Calculated properties

rev-vdW-DF2 run on the reaction Ru(CH2CHCH2)2(cod)* → Ru(CH2CHCH2)(cod)* + CH2CHCH2* on Ru(0001) precovered with 1.9 CH2CHCH2 per nm², 1.59 nm² cell, cod: 1,5-cyclooctadiene (remark: this method missed its lab check on clean surfaces' barriers; the path may rise further; a lower path may have been missed; only an estimate, as no saddle converged) finished: E_TS − E_IS, with the adsorbed reactant as initial state = 0.37 eV
a mean-field microkinetic model on optB88-vdW//rev-vdW-DF2 (worse than guessing on published processes) run on Ir-on-Ir(211) thermal ALD with the Ir(C2H4)2(acac) half-cycle followed by the N2H4 half-cycle, doses: 10 Pa for 2 s then 100 Pa for 10 s, with 5 s purges, acac: acetylacetonate (remark: this model missed its lab check; every site acts as a step edge in the model; the model has no sink for the precursor's carbon, so any that stays limits growth; no sign that the precursor is stable) finished: top of the ALD temperature window over a 50 to 400 °C sweep = 400 °C